Compound & Space group & Functional & Result \\
\hline
La$_2$CoSi & P2$_1$/m & r2SCAN & avg. Bader charge (La) 1.13 e; avg. Bader charge (Co) -1.06 e; avg. Bader charge (Si) -1.20 e \\
Mn$_2$FeRh & I$\bar{4}$m2 & r2SCAN & avg. Bader charge (Mn) 0.47 e; avg. Bader charge (Fe) 0.18 e; avg. Bader charge (Rh) -1.12 e \\
C16H18ClNO3 & P21 & r²SCAN+rVV10 & avg. Bader charge (C) 0.14 e; avg. Bader charge (H) 0.16 e; avg. Bader charge (O) -1.25 e; avg. Bader charge (N) -1.19 e; avg. Bader charge (Cl) -0.27 e \\
Mg$_4$In$_3$ & P6$_3$/m & r2SCAN & avg. Bader charge (Mg) 1.20 e; avg. Bader charge (In) -1.60 e \\
C7H5NO3S & P21/c & r²SCAN+rVV10 & avg. Bader charge (C) 0.18 e; avg. Bader charge (H) 0.20 e; avg. Bader charge (O) -1.31 e; avg. Bader charge (N) -1.47 e; avg. Bader charge (S) 3.13 e \\
Y$_2$CoGe$_6$ & Amm2 & r2SCAN & avg. Bader charge (Y) 1.66 e; avg. Bader charge (Co) -0.59 e; avg. Bader charge (Ge) -0.46 e \\
CsDyZnS$_3$ & Cmcm & r²SCAN+rVV10 & avg. Bader charge (Cs) 0.83 e; avg. Bader charge (Dy) 1.96 e; avg. Bader charge (Zn) 0.86 e; avg. Bader charge (S) -1.21 e \\
Sr$_2$MgIn$_8$ & P4/mmm & r2SCAN & avg. Bader charge (Sr) 1.26 e; avg. Bader charge (Mg) 1.47 e; avg. Bader charge (In) -0.50 e \\
CrRuPt$_2$ & P4/mmm & r2SCAN & avg. Bader charge (Cr) 1.10 e; avg. Bader charge (Ru) 0.10 e; avg. Bader charge (Pt) -0.60 e \\
SrLa$_4$Pd$_4$ & I4/m & r2SCAN & avg. Bader charge (Sr) 1.26 e; avg. Bader charge (La) 1.34 e; avg. Bader charge (Pd) -1.65 e \\
LaPdAuSn & P-3m1 & r2SCAN & avg. Bader charge (La) 1.64 e; avg. Bader charge (Pd) -0.75 e; avg. Bader charge (Au) -1.00 e; avg. Bader charge (Sn) 0.11 e \\
Cu$_2$AgZn$_2$ & P4/mbm & r2SCAN & avg. Bader charge (Cu) -0.18 e; avg. Bader charge (Ag) -0.08 e; avg. Bader charge (Zn) 0.22 e \\
Ba$_3$Sn$_2$As$_4$ & C2/c & r²SCAN+rVV10 & avg. Bader charge (Ba) 1.37 e; avg. Bader charge (Sn) 0.53 e; avg. Bader charge (As) -1.29 e \\
NbRhIn & P6$_3$/mmc & r2SCAN & avg. Bader charge (Nb) 0.87 e; avg. Bader charge (Rh) -1.04 e; avg. Bader charge (In) 0.17 e \\
CuRhSnS$_4$ & Imma & r2SCAN & avg. Bader charge (Cu) 0.59 e; avg. Bader charge (Rh) 0.64 e; avg. Bader charge (Sn) 1.66 e; avg. Bader charge (S) -0.72 e \\
ZnAlF$_5$ & Immm & r2SCAN & avg. Bader charge (Zn) 1.56 e; avg. Bader charge (Al) 2.65 e; avg. Bader charge (F) -0.84 e \\